Calculated properties

When boron in an interstitial position (B_i) in bixbyite In2O3 is calculated with HSE06 hybrid DFT (remark: a lower state may be missing; this method missed its lab check), the q_max (stable charge states) is 3 e and the lowest stable defect charge state is 0.00 e.

We ran r2SCAN+rVV10 on the reaction Si-O + H2 → Si-H + H-O of one molecule with one Si-O bond in PSG with a 1:8 P:Si atomic ratio (modeled as Si32P4O74) (at one 1.62 Å bond picked as typical, with the attacked Si bonded to 4 O, and the leaving O to 2 Si at an angle of 148° to the bond) (remark: not checked against measurements; the glass is a bond-switching model) and found that its reactant complex energy with respect to the isolated molecule and the empty glass is 0.07 eV.

When an In atom (bonded to 6 O; to 5 O without the defect; 2.54 Å from the defect) at interstitial H (charge -1; as a hydroxyl; nearest metals In at 2.5 Å, In at 2.7 Å, In at 2.7 Å, In at 2.7 Å and In at 2.8 Å) in amorphous In-Ga oxide (In:Ga = 3:1) is calculated with r2SCAN meta-GGA (remark: not checked against measurements; a learned potential made the glass; it may ionize in a larger cell; metals trap two of the electrons, and in HSE06 such forms are almost never as stable as charge +1; without the cell's charged background, about 0.2 eV higher per unit of positive charge; with the core hole its sign may differ), the In 1s binding energy shift in the initial-state approximation, relative to the In mean in the pristine film is -0.17 eV and the initial-state In 1s core-level shift (CLS) from the same atom's binding energy in the pristine structure is -0.30 eV.

We ran LAK on r2SCAN geometries on a Ga atom (bonded to 5 O at 1.84 to 2.23 Å) in amorphous In-Ga-Zn oxide (In:Ga:Zn = 2:1:1) (defect-free, quenched sample 1) (remark: such values missed their lab check; a learned potential made the glass; the sign means little, as η is near 1) and found that its ⁷¹Ga quadrupolar coupling constant C_Q is -25.9 MHz.

When the surface reaction Sc(CH3C(CH2)CH3)I2(ads) → ScI2(ads) + CH3C(CH2)CH3(ads) on Al3Sc(111) with mixed Al/Sc termination is calculated with optB88-vdW//rev-vdW-DF2 (remark: this method puts whole depositions too far uphill), the ΔE_rxn (species adsorbed separately) is 0.44 eV.

We ran scalar-relativistic r2SCAN on the rubidium–gold neutral-atom pair in isolation (lowest electronic state found) and found that its energy of the next electron configuration found above the lowest at 0.35 Å separation is 0.77 eV, its energy of the next electron configuration found above the lowest at 0.45 Å separation is 0.61 eV, its energy of the next electron configuration found above the lowest at 0.5 Å separation is 0.15 eV, its energy of the next electron configuration found above the lowest at 0.6 Å separation is 0.35 eV, its energy of the next electron configuration found above the lowest at 0.7 Å separation is 0.27 eV and its energy of the next electron configuration found above the lowest at 0.8 Å separation is 0.38 eV.

We ran HSE06 hybrid DFT on a carbon–vacancy defect pair (C_O–V_O) in m-HfO2 (charge +1, spin 1/2, on the O site with 4 Hf at a mean 2.20 Å and the O site with 3 Hf at a mean 2.08 Å, about C1 symmetry, nucleus: Hf with 6 O at 2.05 to 2.28 Å and 1 C at 2.37 Å, 2.37 Å from the atom with the most spin) (remark: this charge is never the stable one; the isotropic part lacks core polarization) and found that its smallest-magnitude principal value of the ¹⁷⁷Hf hyperfine tensor is 22.6 MHz, its ¹⁷⁷Hf principal hyperfine coupling constant (middle by magnitude) is 24.3 MHz and its principal component of A(¹⁷⁷Hf) with the largest absolute value is 40.2 MHz.

When the reaction Ru(EtCp)2 → C14H17Ru* + H* (by C-H scission; Ru(EtCp)2 = bis(ethylcyclopentadienyl)ruthenium) at a full inhibitor layer of diethyl sulfide (bound by Et2S → C2H5S* + C2H5*; 2.5 per nm²) on clean Ru(0001) (1.57 nm² cell, gas at 10 Pa) is calculated with transition-state theory on r2SCAN+rVV10 (remark: not checked against measurements; an unconfirmed saddle; the inhibitors move aside, over an unknown barrier; with estimated vibrations), the Arrhenius activation energy for reaction from the adsorbed state (250 °C) is 1.12 eV, the log10(ν / s⁻¹) of the reaction out of the adsorbed state at 250 °C is 12.8, the log10 k_fwd (k_fwd in s⁻¹, adsorbed reactant) at 250 °C is 2.1, the log kb (base 10, backward reaction, s⁻¹) at 250 °C is 9.6 and the log10 of the fraction of impinging molecules that react at 250 °C is -9.5.

When the manganese–cobalt neutral-atom pair in isolation (lowest electronic state found, spin-unrestricted) is calculated with scalar-relativistic r2SCAN, the Nα − Nβ at R = 0.25 Å is 4, the Nα − Nβ at R = 0.3 Å is 2, the Nα − Nβ at R = 0.35 Å is 2, the Nα − Nβ at R = 0.4 Å is 2, the Nα − Nβ at R = 0.45 Å is 0.00 and the Nα − Nβ at R = 0.5 Å is 0.00.

When the reaction O-H* + HfI4 → O-HfI3* + HI on amorphous WO3 with 4.1 OH per nm² (a model of tungsten's native oxide) (1.46 nm² cell) is calculated with HSE06-D3(BJ)//r2SCAN+rVV10 (remark: not checked against measurements; one patch of a glass that a learned potential made), the ΔEr for forming the adsorbed products from the non-interacting reactants is -1.61 eV, the reaction energy between isolated reactants and isolated products is -1.10 eV and the byproduct desorption energy, E_des is 0.51 eV.

When the gas-phase reaction Al(iPr)3 + HF → Al(iPr)2F + C3H8 is calculated with r2SCAN-D4//PBE0-D3(BJ), the ΔH_rxn at 298 K is -216.9 kJ/mol.

We ran r2SCAN+rVV10 on rev-vdW-DF2 geometries on Pt single atom + V_S(top) in free-standing 1H-TaS2 monolayer (remark: this method missed its lab check; noisy, as this method makes the sheet falsely magnetic) and found that its −ΔE_ads at the most stable site, relative to the free atom is 6.17 eV, its saddle-point energy for passing through, measured from the free-atom limit is -3.10 eV, its most favorable site energy, adatom on the perfect sheet as reference is -2.43 eV and its energy at the top of the pass-through path measured from the adatom state on the pristine monolayer is 0.64 eV.

When HNEt2 adsorbed on Si0.5Ge0.5(100)-(2×1), with one H on each dimer atom (coverage 0.82 per nm², intact) is calculated with r2SCAN+rVV10 (remark: not checked against measurements; one random arrangement of the alloy), the adsorption energy (negative if bound) is -0.38 eV.

We ran DD-PBE0 on oxygen interstitial in melt-quenched amorphous InGaZnO4 (3 K/ps) (at a site where it rests at charge 0 as a peroxide ion, with O bonded to Ga at 1.98 Å, In at 2.39 Å, In at 2.48 Å, and O bonded to Zn at 2.09 Å, Zn at 2.12 Å, Ga at 2.13 Å) (remark: a learned potential made the glass; not checked against measurements, and a related check on crystals missed; a single hole may be bound too weakly; one site in one model) and found that its (0/1−) thermodynamic transition level below the conduction band edge is 0.68 eV and its (0/1−) thermodynamic transition level above the valence band edge is 2.91 eV.

We ran ωB97M-V//ωB97X-D3(BJ) on the gas-phase ion-pair process e⁻ + HfCl3(OAc) → HfCl3⁺ + OAc⁻ + e⁻ (remark: not checked against measurements) and found that its 0 K thermochemical threshold energy is 10.31 eV.

When the gas-phase silylation GeCl4 + SiH4 → GeCl3SiH3 + HCl is calculated with r2SCAN-D4//ωB97X-D3(BJ) (remark: not checked against measurements), the activation enthalpy at 298 K relative to the separated reactants on the singlet surface is 214.2 kJ/mol.

We ran r2SCAN+rVV10 on the reaction Al* + WF6(g) → [1 W in Al's place, with 3 F adsorbed]* + AlF3(g) at a top Al atom (originally bonded to 3 O) on bare a-Al2O3 (1.11 nm² cell) (remark: not checked against measurements; one patch of a glass that a learned potential made) and found that its reaction energy for the conversion step is -2.95 eV.

When a Ge dangling bond (backed by three Ge) near the interface of nitrided GeO2 on Ge(001) (0.9 Å into the Ge from interface 1) is calculated with HSE06 hybrid DFT (remark: one site in one model), the total spin magnetic moment (q = +1) is 0.00 Bohr magnetons, the distance from the Ge atom to its nearest bonded neighbour, Ge, charge state +1 is 2.398 Å and the IAO-based partial atomic charge on Ge at total charge +1 is 0.20 e.

When Ge (Fd-3m) with In on 3.12% of the Ge sites (1.4×10²¹ cm⁻³) (periodic array of neutral dopants, at the undoped r2SCAN lattice, site symmetry -43m) is calculated with r2SCAN meta-GGA (remark: not checked against measurements), the mean bond distance between the indium atom and its first neighbours is 2.562 Å, the displacement Δr of In relative to the host lattice site is 0.00 Å and the mean undoped-host bond length at the substitution site is 2.458 Å.

We ran RPBE//r2SCAN+rVV10 on the reaction O-SiH2I* + H → O-SiH2* + HI (ligand's removal by a hydrogen atom; following O-H* + SiH2I2 → O-SiH2I* + HI; the grafted Si is bonded to one O of the surface) on α-cristobalite SiO2(101) with 4.9 single silanols per nm² (1.63 nm² cell) (remark: not checked against measurements; no other adsorption site was searched) and found that its adsorption energy E_ads of the reactant (negative = exothermic) is 0.08 eV.

We ran PBE0-D3(BJ)//ωB97X-D3(BJ) on the gas-phase ion-pair formation e⁻ + CuCp(PMe3) → Cu(PMe3)⁺ + Cp⁻ + e⁻ (remark: not checked against measurements) and found that its 0 K thermochemical threshold energy is 6.95 eV.

We ran rev-vdW-DF2 on adsorbed SiI2N(C(CH3)(NCH3))(CH3) on δ-Ni2Si(100) (Ni termination, lattice parameters b < a < c) (remark: this method missed its lab check; some starts fell apart, so it may be short-lived) and found that its formation energy referenced to gas-phase CH4, NH3, SiH4, HI and H2 is -0.31 eV.

When perovskite-structured CaTiO3 ((001) film clamped to the lattice of SrRuO3, space group Pmn21) is calculated with r2SCAN+rVV10 (remark: not checked against measurements), the strain energy E_strain relative to the zero-stress cell is 68.7 meV per formula unit, the avg. in-plane stress (tensile +, compressive −) is 6.5 GPa and the externally imposed biaxial lattice strain (tension taken as positive) is 2.65 %.

When TaNi2Te3 (No. 11) (r2SCAN structure, axes b < a < c) is calculated with DFT (PBEsol) (remark: without dispersion, so weakly bound layers or chains may lie too far apart), the average Fermi velocity is 2.97 ×10⁵ m/s.